DFT results

Within PBEsol, the (11-20) facet of trigonal AsGaIn2N2 (P3m1, No. 156) (thickness t = 7.2 Å) is found to have a mean NN distance of 2.095 angstrom, a slab thickness between the outermost nuclei of 7.078 angstrom and a shortest nearest-neighbor distance of 1.863 angstrom. I substituting for Cl in a sheet of ZrNCl (1 in 8) was studied in PBE+D2 (remark: doubtful: it includes the strain energy of another functional's geometry), where its substitution energy equals 0.9 eV. Within PBE, the (11-20) facet of rhombohedral Cd5STe4 (R3m, No. 160) (thickness t = 4.5 Å) is found to have an E_vac − E_CBM of 2.8 eV. A neutral Al vacancy (next to 4 As) in Al4PAs3 (Pmm2) (under -2.4% of biaxial strain in the (001) plane, 32-atom cell) was studied in PBE (remark: doubtful), where its total spin magnetic moment of the cell equals 0.385 μ_B and its maximum atom-resolved spin moment equals 0.077 μ_B. Within r²SCAN+rVV10, the (0 0 1) facet of monoclinic Co-Cu compound Co2Cu (P2/m, No. 10) (thickness t = 6.1 Å) (remark: doubtful: it includes the strain energy of another functional's geometry) is found to have a specific surface energy of 2.1 J/m². monoclinic Ni-Al compound Ni3Al4 (C2/m, No. 12) was studied in WC, where its near-Fermi-level density of states (DOS, window half-width ≈ 0.2 eV) equals 0.508 states/eV per atom. A free-standing 2D crystal of arsenic(III) selenide was studied in HSEsol, where its calculated largest energy gap near the Fermi level equals 1.241 eV and its calculated E_gap (HOMO-LUMO) equals 1.241 eV. Within MACE-MPA-0 (machine-learned potential), ilmenite-type lithium metaarsenate is found to have a formation energy of -1.7 eV/atom. A free-standing 2D crystal of orthorhombic AsO4P (Pnma, No. 62) (2 layers thick) was studied in LDA, where its cleaving energy equals 1.0 J/m². A free-standing 2D crystal of magnesium dibromide was studied in HSE06@PBE, where its calculated E_gap equals 6.2 eV. A free-standing 2D crystal of orthorhombic germanium monotelluride (Ibam, No. 72) (2 layers thick) was studied in HSE06 (remark: doubtful: the step to a band edge, which was taken from another method's bands, may not hold here), where its E_vac − E_CBM equals 4.5 eV. In experiments on GeTe (R3m), the electron affinity is 4.2 eV (2e+20 carriers per cm³, from Al-Al2O3-GeTe junction, tunnelling). Within PBE+D3(BJ), a sheet of Ga8Se7S (Cm) (1 layer) is found to have a mean NN distance of 2.446 angstrom, a thickness between the outermost atoms of 4.859 angstrom and a lattice constant a of 7.513 angstrom. tetragonal AsCu2Mn2Sb (P4mm, No. 99) was studied in PBEsol (remark: not the ground state), where its lattice constant a equals 3.797 angstrom and its cell parameter along the c axis equals 6.320 angstrom. Within r2SCAN, rhombohedral BiFeLaO6Sc (R3, No. 146) (remark: not the ground state) is found to have a mean atomic volume of 13 Å³ per atom. The (11-20) surface of Sc2Ni2SnTe (R3m) (8.6 Å film) was studied in PBEsol, where its valence band maximum below the vacuum level equals 3.9 eV. Cd substituting for Al (site 2 of 5) in WMoAl10 (P312) (1 in 30) was studied in PBE, where its near-Fermi-level density of states (DOS, window half-width ≈ 0.4 eV) equals 0.229 states/eV per atom. The (1 1 0) facet of CsCl-type CoTi (thickness t = 6.3 Å) was studied in vdW-DF2, where its work function φ equals 3.8 eV. Within PBEsol, monoclinic cesium palladium platinum sulfide Cs2PdPt2S4 (C2/m, No. 12) is found to have a formation energy of -0.8 eV/atom. L12 Pd3Pt (Pm-3m, No. 221) was studied in EAM (force field), where its ΔE_mix vs. Fm-3m Pd and Fm-3m Pt equals 21.33 meV/atom. The (11-20) facet of trigonal AsGa3P2 (P3m1, No. 156) (thickness t = 7.9 Å) was studied in rSCAN, where its valence band maximum below the vacuum level equals 5.6 eV. A free-standing 2D crystal of monoclinic H2LiO2P (C2/m, No. 12) (2 layers thick) was studied in PBE+D3(BJ), where its cleaving energy equals 0.2 J/m². Within PBEsol, the (11-20) surface of rhombohedral LaAlO3 (R-3c) (8.0 Å film) is found to have an E_vac − E_CBM of 2.4 eV. Within HSE06@PBE, a free-standing 2D crystal of tetragonal zinc(II) selenide (P4/nmm, No. 129) (2 layers thick) is found to have a calculated E_gap of 3.0 eV. Experimentally, bulk ZnSe (phase not stated) has a band gap of 2.8 eV (77 K). A gallium dopant on an aluminum site (Ga_Al) (site 3 of 4) in tetragonal Ti-W-Al compound Ti2WAl9 (P4/mmm, No. 123) (1 of 18 replaced) was studied in PBEsol, where its substitution energy equals 0.0 eV.